First-principles data

| compound | case | functional | remark | result |
|---|---|---|---|---|
| thermal Ir ALD (precursor: Ir(COD)Cp, reactant: (CH3)3CNH2, substrate: Ir(111)) | doses: 10 Pa for 2 s then 100 Pa for 10 s, with 5 s purges, cod: 1,5-cyclooctadiene | a mean-field microkinetic model on optB88-vdW//rev-vdW-DF2 (worse than guessing on published processes) | this model missed its lab check; the model has no sink for the precursor's carbon, so any that stays limits growth; no growth of Ir, with solid C favoured; that may be false, as this functional puts deposition too far uphill | net Ir atom uptake per ALD cycle at 100 °C 0.00 atoms/nm²; net Ir atom uptake per ALD cycle at 200 °C 0.00 atoms/nm²; net Ir atom uptake per ALD cycle at 300 °C 0.00 atoms/nm²; net Ir atom uptake per ALD cycle at 400 °C 0.00 atoms/nm² |
| IrCl(CO)3/Si3H8 thermal ALD process for IrSi on Si-terminated IrSi(011) (b < a < c) | doses: 10 Pa for 2 s then 100 Pa for 10 s, with 5 s purges | a mean-field microkinetic model on rev-vdW-DF2 (worse than guessing on published processes) | this model missed its lab check; growth from the precursor alone may be false; the model has no sink for the precursor's carbon, so any that stays limits growth; some by-products' volatility is assumed; no growth of IrSi, with solid SiC favoured; that may be false, as this functional puts deposition too far uphill | net Ir atom uptake per ALD cycle at 100 °C 0.00 atoms/nm²; net Si atom uptake per ALD cycle at 100 °C 0.00 atoms/nm²; net Ir atom uptake per ALD cycle at 200 °C 0.12 atoms/nm²; net Si atom uptake per ALD cycle at 200 °C 0.19 atoms/nm² |